First-principles data

When the product complex of the gas-phase ligand exchange SiH2I2 + In(CH3)3 → SiHI2CH3 + InH(CH3)2 (singlet) is calculated with ωB97X-D3(BJ), the S_rel (298 K, 1 bar, separated reactants as zero) is -172.2 J/(mol K), the length of the extra iodine-indium bond connecting the two reaction partners is 3.04 Å, the bond order (Mayer) of the additional I···In bonding interaction between the reactants is 0.26 and the sum of Hirshfeld charges on the atoms of the first reactant is 0.04 e. When the reactant complex of the gas-phase protolysis ZrCl4 + (CH3)2NNH2 → Zr(CH3N(CH3)NH)Cl3 + HCl (singlet) is calculated with ωB97X-D3(BJ), the S_rel (298 K, 1 bar, separated reactants as zero) is -175.1 J/(mol K) and the sum of Hirshfeld charges on the atoms of the first reactant is -0.41 e. We ran ωB97X-D3(BJ) on the prereaction complex for gas-phase formation of RhCl3(CO) from RhCl(CO) and Cl2 by oxidative addition (OA) (triplet) and found that its S_rel (298 K, 1 bar, separated reactants as zero) is -109.6 J/(mol K), its sum of Hirshfeld charges on the atoms of the first reactant is -0.10 e and its total spin population on the atoms of the first reactant is 1.92. When the pre-reactive complex of the abstraction YCl3 + SiCl3 → YCl2 + SiCl4 in the gas phase (doublet) is calculated with ωB97X-D3(BJ), the S_rel (298 K, 1 bar, separated reactants as zero) is -165.5 J/(mol K), the length of the extra yttrium-chlorine bond connecting the two reaction partners is 2.83 Å, the sum of Hirshfeld charges on the atoms of the first reactant is -0.17 e and the total spin population on the atoms of the first reactant is 0.19. When the reactant complex of the gas-phase ligand exchange WH(O)Cl3 + AlH3 → WH2(O)Cl2 + AlH2Cl (singlet) is calculated with ωB97X-D3(BJ), the S_rel (298 K, 1 bar, separated reactants as zero) is -155.9 J/(mol K), the length of the extra tungsten-aluminum bond connecting the two reaction partners is 2.78 Å, the bond order (Mayer) of the additional W···Al bonding interaction between the reactants is 0.27, the length of the extra oxygen-aluminum bond connecting the two reaction partners is 1.83 Å, the bond order (Mayer) of the additional O···Al bonding interaction between the reactants is 0.69 and the sum of Hirshfeld charges on the atoms of the first reactant is -0.10 e. We ran ωB97X-D3(BJ) (ωB97X-V for some structures) on the reactant complex of the gas-phase ligand exchange Mo(N(CH3)2)4 + AlCl3 → Mo(N(CH3)2)3Cl + Al(N(CH3)2)Cl2 (singlet) (remark: spin-contaminated) and found that its S_rel (298 K, 1 bar, separated reactants as zero) is -184.5 J/(mol K). When an intermediate of the gas-phase ligand exchange ReF6 + BH3 → ReHF5 + BH2F (doublet, with both the old and the new bonds) is calculated with ωB97X-D3(BJ), the S_rel (298 K, 1 bar, separated reactants as zero) is -142.1 J/(mol K), the length of the extra rhenium-boron bond connecting the two reaction partners is 2.58 Å, the bond order (Mayer) of the additional Re···B bonding interaction between the reactants is 0.25, the sum of Hirshfeld charges on the atoms of the first reactant is -0.01 e and the total spin population on the atoms of the first reactant is 1.01. We ran ωB97X-D3(BJ) on an intermediate of the gas-phase ligand exchange Ir(cod)Cp + AlH3 → IrH(cod) + AlH2Cp (singlet, with both the old and the new bonds; cod: 1,5-cyclooctadiene) and found that its S_rel (298 K, 1 bar, separated reactants as zero) is -168.8 J/(mol K), its length of the extra iridium-aluminum bond connecting the two reaction partners is 2.42 Å, its bond order (Mayer) of the additional Ir···Al bonding interaction between the reactants is 0.59, its length of the extra iridium-hydrogen bond connecting the two reaction partners is 1.75 Å, its bond order (Mayer) of the additional Ir···H bonding interaction between the reactants is 0.45 and its sum of Hirshfeld charges on the atoms of the first reactant is -0.13 e. We ran ωB97X-D3(BJ) on the pre-reaction complex of the gas-phase protolysis SiH2FN(CH3)2 + HF → SiHF2N(CH3)2 + H2 (singlet) and found that its S_rel (298 K, 1 bar, separated reactants as zero) is -126.7 J/(mol K) and its sum of Hirshfeld charges on the atoms of the first reactant is 0.15 e. We ran ωB97X-D3(BJ) on a protonolysis intermediate (Ta(OH)3Br2 + H2O → Ta(OH)4Br + HBr, gas phase) (singlet, whose only reacting bonds are the old H-O and the new Ta-O) and found that its S_rel (298 K, 1 bar, separated reactants as zero) is -149.7 J/(mol K) and its sum of Hirshfeld charges on the atoms of the first reactant is -0.12 e. We ran ωB97X-D3(BJ) on the reactant complex of the gas-phase abstraction Rh(MeCp)(chd) + NH2 → Rh(cyclo[CH2CHCHCHCHCH])(MeCp) + NH3 (doublet; chd: 1,3-cyclohexadiene) and found that its S_rel (298 K, 1 bar, separated reactants as zero) is -145.4 J/(mol K), its length of the extra rhodium-nitrogen bond connecting the two reaction partners is 1.92 Å, its bond order (Mayer) of the additional Rh···N bonding interaction between the reactants is 0.90, its sum of Hirshfeld charges on the atoms of the first reactant is 0.19 e and its total spin population on the atoms of the first reactant is 0.71. When an intermediate in the gas-phase ligand metathesis RuHCl(CO)3 + AlH3 → RuH2(CO)3 + AlH2Cl (singlet, with both the old and the new bonds) is calculated with ωB97X-D3(BJ), the S_rel (298 K, 1 bar, separated reactants as zero) is -161.6 J/(mol K), the length of the extra ruthenium-aluminum bond connecting the two reaction partners is 2.70 Å, the bond order (Mayer) of the additional Ru···Al bonding interaction between the reactants is 0.31 and the sum of Hirshfeld charges on the atoms of the first reactant is 0.12 e. When the reactant complex of the gas-phase silylation Ir(acac)(CO)2 + Si2Cl6 → Ir(SiCl3)(CO)2 + SiCl3OC(CH3)(CHC(CH3)(O)) (singlet; acac: acetylacetonate) is calculated with ωB97X-D3(BJ), the S_rel (298 K, 1 bar, separated reactants as zero) is -174.0 J/(mol K) and the sum of Hirshfeld charges on the atoms of the first reactant is -0.02 e. We ran ωB97X-D3(BJ) on the reactant complex of the gas-phase abstraction Ni(dmap)2 + OH → Ni(CH3N(CH2)CH2CH(CH3)O)(dmap) + H2O (doublet; dmap: 1-dimethylamino-2-propoxide) and found that its S_rel (298 K, 1 bar, separated reactants as zero) is -147.6 J/(mol K), its length of the extra nickel-oxygen bond connecting the two reaction partners is 1.95 Å, its bond order (Mayer) of the additional Ni···O bonding interaction between the reactants is 0.78, its sum of Hirshfeld charges on the atoms of the first reactant is 0.31 e and its total spin population on the atoms of the first reactant is 0.76. When the pre-reaction complex of the gas-phase protolysis SiHCl2OH + H2O → SiCl2(OH)2 + H2 (singlet) is calculated with ωB97X-D3(BJ), the S_rel (298 K, 1 bar, separated reactants as zero) is -125.3 J/(mol K) and the sum of Hirshfeld charges on the atoms of the first reactant is -0.10 e. When the reactant complex of the gas-phase abstraction Rh(MeCp)(chd) + OH → Rh(cyclo[CH2CHCHCHCHCH])(MeCp) + H2O (doublet; chd: 1,3-cyclohexadiene) is calculated with ωB97X-D3(BJ), the S_rel (298 K, 1 bar, separated reactants as zero) is -136.9 J/(mol K), the length of the extra rhodium-oxygen bond connecting the two reaction partners is 1.94 Å, the bond order (Mayer) of the additional Rh···O bonding interaction between the reactants is 0.83, the sum of Hirshfeld charges on the atoms of the first reactant is 0.28 e and the total spin population on the atoms of the first reactant is 0.85. We ran ωB97X-D3(BJ) on the product complex of the gas-phase protolysis MnCp2 + CH3C(O)OH → Mn(CH3C(O)O)Cp + CpH (sextet) (remark: a ground state's spin is unsure) and found that its S_rel (298 K, 1 bar, separated reactants as zero) is -154.2 J/(mol K). We ran ωB97X-D3(BJ) on the reactant complex of the gas-phase reaction Si(CH3)2(N(CH3)2)2 + Si(NH2)(OSiH3)3 → Si(CH3)2(NH2)(N(CH3)2) + Si(OSiH3)3(N(CH3)2) (singlet; second reactant: a molecular model of an amino group on oxide; surface modeled: silicon oxynitride) and found that its S_rel (298 K, 1 bar, separated reactants as zero) is -196.6 J/(mol K) and its sum of Hirshfeld charges on the atoms of the first reactant is 0.09 e.